First-principles data

| compound | symmetry | case | functional | remark | result | experiment |
|---|---|---|---|---|---|---|
| Pd4Te | P-421c | - | r²SCAN | - | E_form -0.20 eV/atom | - |
| CsBaCa2Sb2 | P4/nmm | - | r2SCAN+rVV10 | the magnetic order is undecided | maximum local magnetic moment 0.21 μB; magnetization 0.05 T; absolute DOS spin polarization at EF 78 % | - |
| Rb2GaSb2 | Pnma | - | r2SCAN+rVV10 | - | E_form -0.54 eV/atom | - |
| NaAlSi2C3 | P42/mmc | (101) surface plane | r²SCAN | - | VBM depth below vacuum 1.69 eV | - |
| Si2Te2SeS | C2 | - | r2SCAN+rVV10 | - | magnetic moment 0.00 μB per atom | - |
| Ba26YO26N | P-3m1 | - | r2SCAN0 | - | magnetic moment 0.00 μB per atom | - |
| FrSiON | Cmce | (010) surface plane | band alignment in G0W0 (on r2SCAN's bands) | - | IP (G0W0, most stable surface) 3.35 eV; G0W0 electron affinity -0.33 eV | - |
| potassium disulfide | P-62m | - | r2SCAN+rVV10 | - | E_form -1.12 eV/atom | formation enthalpy -432.2 kJ/mol, or -1.12 eV/atom (298 K) |
| potassium metavanadate | Pbcm | (120) surface plane | r2SCAN+U+rVV10 | - | surface formation energy 0.39 J m⁻² | - |
| copper(II) bisulfate | P-1 | - | r2SCAN+U+rVV10 | - | shear modulus μ 18 GPa; elastic modulus (E) 45 GPa | - |
| Mg5Zn7O12 | Pm | - | r2SCAN+rVV10 | - | E_form -2.19 eV/atom | - |
| MgInSbTe | P42/m | - | HSE06 | - | calculated energy band gap 1.70 eV | - |